Within DFT-PBEsol, NbNi2 [I4/mmm] is found to have a lowest zone-center optical phonon frequency (negative if imaginary) of 189.4 1/cm.
Mn2Fe3In4 [P-3m1] (at 12 GPa) was studied in DFT-HSE06, where its net spin moment equals 1.75 Bohr magnetons per atom.